Computed values

tetragonal GaSc5Ge2 (I4/mcm)
functional: DFT (r2SCAN)
imaginary part of the interband dielectric function at 0.5 eV: 57
imaginary part of the interband dielectric function at 0.75 eV: 34
imaginary part of the interband dielectric function at 1 eV: 35
imaginary part of the interband dielectric function at 1.25 eV: 31
imaginary part of the interband dielectric function at 1.5 eV: 20
imaginary part of the interband dielectric function at 2 eV: 13

orthorhombic SnMoSb (Fddd)
functional: DFT (r2SCAN)
imaginary part of the interband dielectric function at 0.5 eV: 55
imaginary part of the interband dielectric function at 0.75 eV: 35
imaginary part of the interband dielectric function at 1 eV: 24
imaginary part of the interband dielectric function at 1.25 eV: 21
imaginary part of the interband dielectric function at 1.5 eV: 16
imaginary part of the interband dielectric function at 2 eV: 18

tetragonal Ga4Co5Fe (P4/mmm)
functional: DFT (r2SCAN)
imaginary part of the interband dielectric function at 0.5 eV: 29
imaginary part of the interband dielectric function at 0.75 eV: 24
imaginary part of the interband dielectric function at 1 eV: 19
imaginary part of the interband dielectric function at 1.25 eV: 23
imaginary part of the interband dielectric function at 1.5 eV: 22
imaginary part of the interband dielectric function at 2 eV: 21

tetragonal GaMgN (P4/nmm)
functional: DFT (r2SCAN)
imaginary part of the interband dielectric function at 3 eV: 3.9
imaginary part of the interband dielectric function at 5 eV: 7.5

tetragonal Sn3CaBa (P42/mmc)
functional: DFT (r2SCAN)
imaginary part of the interband dielectric function at 3 eV: 12
imaginary part of the interband dielectric function at 5 eV: 4.7

tetragonal SnGaPt2Ba (P4/nmm)
functional: DFT (r2SCAN)
imaginary part of the interband dielectric function at 0.5 eV: 84
imaginary part of the interband dielectric function at 0.75 eV: 49
imaginary part of the interband dielectric function at 1 eV: 36
imaginary part of the interband dielectric function at 1.25 eV: 21
imaginary part of the interband dielectric function at 1.5 eV: 17
imaginary part of the interband dielectric function at 2 eV: 14

monoclinic Zn2Ni2Sc (C2/m)
functional: DFT (r2SCAN)
imaginary part of the interband dielectric function at 3 eV: 15
imaginary part of the interband dielectric function at 5 eV: 6.9

hexagonal Ru3Ta (P-6m2)
functional: DFT (r2SCAN)
imaginary part of the interband dielectric function at 3 eV: 25
imaginary part of the interband dielectric function at 5 eV: 9.7

hexagonal PdY2Sb2 (P63mc)
functional: r2SCAN+rVV10
imaginary part of the interband dielectric function at 3 eV: 9.9
imaginary part of the interband dielectric function at 5 eV: 9.7

rhombohedral Al8ZrY3 (R3m)
functional: DFT (r2SCAN)
imaginary part of the interband dielectric function at 3 eV: 16
imaginary part of the interband dielectric function at 5 eV: 8.3

Ba2PdAu4Ge3 (P-4m2)
functional: DFT (r2SCAN)
imaginary part of the interband dielectric function at 3 eV: 7.8
imaginary part of the interband dielectric function at 5 eV: 6.4

hexagonal ZnAg6Mg (P-6m2)
functional: DFT (r2SCAN)
imaginary part of the interband dielectric function at 0.5 eV: 32
imaginary part of the interband dielectric function at 0.75 eV: 20
imaginary part of the interband dielectric function at 1 eV: 37
imaginary part of the interband dielectric function at 1.25 eV: 23
imaginary part of the interband dielectric function at 1.5 eV: 11
imaginary part of the interband dielectric function at 2 eV: 3.2

tetragonal IrLa5S4 (I4/m)
functional: r2SCAN+rVV10
imaginary part of the interband dielectric function at 0.5 eV: 24
imaginary part of the interband dielectric function at 0.75 eV: 27
imaginary part of the interband dielectric function at 1 eV: 22
imaginary part of the interband dielectric function at 1.25 eV: 12
imaginary part of the interband dielectric function at 1.5 eV: 7.7
imaginary part of the interband dielectric function at 2 eV: 3.9

tetragonal Ga4ZnAu3Ba2 (P-4m2)
functional: DFT (r2SCAN)
imaginary part of the interband dielectric function at 3 eV: 7.1
imaginary part of the interband dielectric function at 5 eV: 5.8

tetragonal Ga2Rh3Co (P4/mmm)
functional: DFT (r2SCAN)
imaginary part of the interband dielectric function at 3 eV: 15
imaginary part of the interband dielectric function at 5 eV: 5.7

monoclinic SnIrCa4 (C2/c)
functional: DFT (r2SCAN)
imaginary part of the interband dielectric function at 0.5 eV: 30
imaginary part of the interband dielectric function at 0.75 eV: 25
imaginary part of the interband dielectric function at 1 eV: 16
imaginary part of the interband dielectric function at 1.25 eV: 17
imaginary part of the interband dielectric function at 1.5 eV: 17
imaginary part of the interband dielectric function at 2 eV: 13

SrPb3 (Pm-3m)
functional: DFT (r2SCAN)
imaginary part of the interband dielectric function at 3 eV: 4.6
imaginary part of the interband dielectric function at 5 eV: 4.8

Y4Mg3Pd (P4/mmm)
functional: DFT (r2SCAN)
imaginary part of the interband dielectric function at 3 eV: 8.9
imaginary part of the interband dielectric function at 5 eV: 6.4

hexagonal Ga2NiHf6 (P-62m)
functional: DFT (r2SCAN)
imaginary part of the interband dielectric function at 0.5 eV: 47
imaginary part of the interband dielectric function at 0.75 eV: 35
imaginary part of the interband dielectric function at 1 eV: 24
imaginary part of the interband dielectric function at 1.25 eV: 18
imaginary part of the interband dielectric function at 1.5 eV: 18
imaginary part of the interband dielectric function at 2 eV: 21

orthorhombic Ru5CrNb6 (Cmmm)
functional: DFT (r2SCAN)
imaginary part of the interband dielectric function at 3 eV: 27
imaginary part of the interband dielectric function at 5 eV: 19

tetragonal Sn2Pd9Y (P4/mmm)
functional: DFT (r2SCAN)
imaginary part of the interband dielectric function at 3 eV: 13
imaginary part of the interband dielectric function at 5 eV: 7.6

tetragonal AlIn2MgSr (I-4m2)
functional: DFT (r2SCAN)
imaginary part of the interband dielectric function at 3 eV: 18
imaginary part of the interband dielectric function at 5 eV: 3.7

Pd6CuAl5 (Immm)
functional: DFT (r2SCAN)
imaginary part of the interband dielectric function at 0.5 eV: 42
imaginary part of the interband dielectric function at 0.75 eV: 12
imaginary part of the interband dielectric function at 1 eV: 5.2
imaginary part of the interband dielectric function at 1.25 eV: 3.0
imaginary part of the interband dielectric function at 1.5 eV: 2.2
imaginary part of the interband dielectric function at 2 eV: 3.4

orthorhombic Zn8Pt2Ni (Immm)
functional: DFT (r2SCAN)
imaginary part of the interband dielectric function at 0.5 eV: 70
imaginary part of the interband dielectric function at 0.75 eV: 51
imaginary part of the interband dielectric function at 1 eV: 31
imaginary part of the interband dielectric function at 1.25 eV: 24
imaginary part of the interband dielectric function at 1.5 eV: 34
imaginary part of the interband dielectric function at 2 eV: 18